* individual Bi atom on the (100) surface of Pd: GGA-PBEsol distance to the nearest Pd atom (at its lowest site) 2.66 Å, height above the clean surface's outermost atom (at its lowest site) 1.80 Å, Bader charge (at its lowest site) 0.58 e, magnitude of its Hirshfeld spin moment (at its lowest site) 0.00 μB